DFT results

zinc-blende Si₀.₅Ge₀.₅, Ge vacancy (V_Ge), an ordered alloy, charge -1, spin 1/2, about Cs symmetry, nucleus: Ge with 4 Si at 2.40 to 2.46 Å, 2.46 Å from the atom with the most spin by DD-PBE0 on HSE06 geometries (remark: a lower, rearranged state exists; the state is in doubt; the ground state is unsure) -> net spin within the atom's Voronoi cell 0.051 electrons
diamond cubic Si (Fd-3m), interstitial Fe, charge +1, spin 3/2, about C3v symmetry, nucleus: Si with 4 Si at 2.35 to 2.36 Å, 4.56 Å from the atom with the most spin, mean of 3 alike by PBEsol on HSE06 geometries -> net spin within the atom's Voronoi cell 0.009 electrons
cubic diamond (carbon), vacancy-As pair (V_C–As_C), charge +1, spin 1, about D3d symmetry, nucleus: C with 4 C at 1.53 to 1.55 Å, 2.44 Å from the atom with the most spin, mean of 12 alike by r2SCAN on HSE06 geometries -> net spin within the atom's Voronoi cell 0.019 electrons
monoclinic hafnium dioxide (P2₁/c, no. 14), Fe replacing Hf (Fe_Hf), charge +1, spin 5/2, about C1 symmetry, nucleus: Fe with 6 O at 1.80 to 2.21 Å, part of the defect and with the most spin by PBEsol on HSE06 geometries (remark: not a gapped ground state in this method) -> net spin within the atom's Voronoi cell 3.252 electrons
monoclinic zirconium oxide (P2₁/c, no. 14), vacancy-F pair (V_O–F_O), charge 0, spin 1/2, on the O site with 4 Zr at a mean 2.21 Å and the O site with 3 Zr at a mean 2.09 Å, about C1 symmetry, nucleus: Zr with 6 O at 2.04 to 2.31 Å, 3.33 Å from the atom with the most spin by HSE06 -> net spin within the atom's Voronoi cell 0.053 electrons, s-orbital spin population in the atom's PAW sphere 0.002 electrons, atomic d spin population ρ_d (PAW sphere) 0.031 electrons
3C-SiC (F-43m), B on C's site, 3C polytype, charge +1, spin 1, about C3v symmetry, nucleus: Si with 3 C at 1.89 Å and 1 B at 1.93 Å, 1.93 Å from the atom with the most spin by r2SCAN on HSE06 geometries (remark: the ground state is unsure) -> net spin within the atom's Voronoi cell -0.002 electrons
hafnium(IV) silicate (I4₁/amd, no. 141), P replacing Si (P_Si), charge -2, spin 1/2, about C1 symmetry, nucleus: Si with 4 O at 1.66 to 1.75 Å and 1 P at 2.44 Å, 2.44 Å from the atom with the most spin by PBEsol on HSE06 geometries (remark: this charge is never the stable one) -> net spin within the atom's Voronoi cell 0.039 electrons
beta-Si3N4 (P63/m), C on Si's site next to P on Si's site, charge 0, spin 1/2, about C1 symmetry, nucleus: Si with 4 N at 1.73 to 1.77 Å, 3.0 Å from the atom with the most spin by HSE06 -> net spin within the atom's Voronoi cell 0.021 electrons, s-orbital spin population in the atom's PAW sphere 0.008 electrons, local p-channel spin population (PAW-sphere projection) 0.010 electrons, atomic d spin population ρ_d (PAW sphere) 0.002 electrons
α-quartz silicon(IV) oxide (P3₂21, no. 154), Mg-F pair (Mg_Si–F_O), charge 0, spin 1/2, about C1 symmetry, nucleus: F with 1 Si at 1.63 Å and 1 Mg at 1.95 Å, part of the defect, 2.98 Å from the atom with the most spin by PBEsol on HSE06 geometries (remark: HSE06, which gave the structure, may spread the hole too far) -> net spin within the atom's Voronoi cell -0.001 electrons
sinoite (disilicon dinitride oxide), vacancy-C pair (V_O–C_N), charge +2, spin 1/2, about C1 symmetry, nucleus: Si with 1 O at 1.62 Å, 2 N at 1.72 Å and 1 C at 1.81 Å, 1.81 Å from the atom with the most spin by PBEsol on HSE06 geometries -> net spin within the atom's Voronoi cell 0.014 electrons
gallium mononitride, Fe interstitial (Feᵢ), charge +2, spin 2, about Cs symmetry, nucleus: Fe with 3 N at 1.93 to 2.08 Å and 6 Ga at 2.31 to 2.60 Å, part of the defect and with the most spin by PBEsol on HSE06 geometries -> net spin within the atom's Voronoi cell 3.121 electrons
bixbyite indium sesquioxide (Ia3̄, no. 206), Cu replacing In (Cu_In), charge -1, spin 1/2, on the In site with 6 O at a mean 2.19 Å, about C2 symmetry, nucleus: Cu with 4 O at 1.99 to 2.17 Å, part of the defect and with the most spin by PBEsol on HSE06 geometries -> net spin within the atom's Voronoi cell 0.627 electrons